PBEsol+DMFT run on IrCoZn in #107 finished: largest local d moment surviving at long times in the paramagnet = 0.483 Bohr magnetons, largest unscreened (instantaneous) d-shell local moment = 1.500 Bohr magnetons
DFT-PBEsol run on NbWRh2Ni4 in #65 finished: atomic volume = 12.6 A^3/atom
DFT-r2SCAN run on In4P2AsSb in #8, neutral P-on-Sb antisite (site 2 of 2), simulation box of 32 atoms finished: average outward breathing displacement of the defect's nearest neighbours = -0.172 Å, displacement d_max of the most displaced host atom = 0.237 Å
DFT (LDA) run on CdZn3O4 in #4, neutral O-site vacancy (site 3 of 4), 32-atom cell, μ_i = μ_i(pure element) (remark: doubtful: it includes the strain energy of another functional's geometry) finished: defect formation energy = 3.03 eV
DFT-HSE06 run on Ta3Mo4Cr(110) in #123, 6.7 Å thick film finished: WF = 4.74 eV
mBEEF run on Ta2Mo in #129, W on the Mo site, 1/8 substitution (remark: doubtful: it includes the strain energy of another functional's geometry) finished: substitutional energy = 0.11 eV
DFT (LDA) run on Ba2GeO2Te2(110) in #11, 9.3 Å thick film finished: E_vac − E_CBM = 2.52 eV
DFT-PBEsol run on ZrAuAl2, (001) film, about 13 Å thick (on the ordered crystal's own axes), with In for the outermost Al finished: WF = 4.12 eV
DFT-r2SCAN run on Ba4SrSn3O12 in #229, neutral native Sn interstitial, 40-atom cell, μ_i = μ_i(pure element) (remark: doubtful: it includes the strain energy of another functional's geometry) finished: defect formation energy = -1.97 eV
DFT-PBEsol run on Heusler ErPd2In, neutral In-on-Er antisite, simulation box of 32 atoms finished: average outward breathing displacement of the defect's nearest neighbours = -0.129 Å, displacement d_max of the most displaced host atom = 0.129 Å
DFT-HSE06 run on CsRu2AsP in #63 finished: atomic volume = 23.8 A^3/atom
DFT-HSE06 run on karrooite (MgTi2O5), Ga on the Mg site, 25% Ga substitution finished: calculated largest gap near E_F = 3.950 eV, calculated E_gap (HOMO-LUMO) = 0.000 eV, total spin moment m_s of the cell = 0.991 Bohr magnetons, highest spin magnetic moment among all atomic sites = 0.169 Bohr magnetons [lab value: undoped MgTi2O5 (pseudobrookite, Cmcm): band gap 3.4 eV]
DFT-r2SCAN run on BaIrGe3 in #107, Sb on the Ge site (4-fold site), 1/15 substitution finished: unit-cell parameter a = 4.584 Å, cell parameter along the c axis = 10.30 Å, average bond length at the dopant site (4 nearest neighbors) = 2.750 Å, per-atom volume change ΔV/V_0 = 1.640 %
DFT-r2SCAN run on MoInO4 in #109 finished: total magnetic moment per atom = 0.17 Bohr magnetons per atom
DFT (LDA) run on Zr5TiZn6(010) in #65, 20.7 Å thick film (remark: doubtful: it includes the strain energy of another functional's geometry) finished: surface formation energy = 2.01 J/m²
DFT-r2SCAN run on TaNb4CN4 in I4mm finished: atomic volume = 10.9 A^3/atom
DFT-PBEsol run on Cu4Rh2Ti5Al in #107 finished: heat of formation = -0.36 eV per atom
r²SCAN+SOC run on HfTi3C2As2(11-20) in #156, 6.4 Å thick film finished: WF = 4.00 eV
DFT-PBEsol run on wolframite-type MgMoO4, Ag on the Mg site, 1/4 substitution (remark: doubtful: the moment doesn't fit the electron count, so bands are partly filled on this k-mesh) finished: total spin moment m_s of the cell = 0.776 Bohr magnetons, highest spin magnetic moment among all atomic sites = 0.320 Bohr magnetons
DFT-PBEsol run on BeCdSe2 in Pna21, (100) surface, 6.7 Å film finished: ionisation energy = 5.93 eV
MS-PBEl run on Ti3Sb(101) in #140, 11.6 Å thick film (remark: doubtful: it includes the strain energy of another functional's geometry) finished: surface formation energy = 1.55 J/m²
DFT-HSE06 run on BeZnTe2 in #8 finished: atomic volume = 25.5 A^3/atom
HSE12 run on Ba4SbI5 in C2/m, (100) surface, 10.1 Å film finished: E_vac − E_CBM = 2.23 eV
LAK run on TaMoWAl in #139 (remark: doubtful: it includes the strain energy of another functional's geometry) finished: mixing energy relative to Ta2WAl and Mo2WAl in the P4/mmm structure = 59.49 meV atom⁻¹
DFT-r2SCAN run on Ca3In3Sn2 in Cmcm, (001) surface, 16.3 Å film finished: average DOS within approximately ±0.2 eV of the Fermi level = 0.451 states/eV per atom
DFT-PBEsol run on PtAuAgZn in #99 finished: average DOS within approximately ±0.2 eV of the Fermi level = 0.265 states/eV per atom, Fermi velocity averaged over the Fermi surface = 10.33 10⁵ m/s, G_H = 46.29 GPa, Young's modulus (Voigt–Reuss–Hill average) = 127.0 GPa, second-order elastic constant C11 = 247.4 GPa, second-order elastic constant C12 = 107.7 GPa
DFT-r2SCAN run on Ru2AgCu3 in #38 finished: heat of formation = 0.46 eV per atom
DFT-PBEsol run on Au3Ge2 in #2 (remark: without LO-TO splitting) finished: highest phonon wavenumber at q = 0 (without LO–TO splitting) = 197 cm-1
SOGGA run on WRuCu2Al6(010) in #38, 4.3 Å thick film (remark: doubtful: it includes the strain energy of another functional's geometry) finished: surface formation energy = 1.70 J/m²
DFT-PBEsol run on ScMnRh2(110) in #225, 4.4 Å thick film finished: WF = 4.03 eV
vdW-DF3-opt2 run on VMo in Fd-3m, neutral V vacancy, 32-atom cell, V-rich (remark: doubtful: it includes the strain energy of another functional's geometry) finished: defect formation energy = 3.52 eV
r²SCAN+rVV10 run on SrPd2SnAs in Cmme, Pb substituting for As, 1 in 6 finished: substitutional energy = 0.79 eV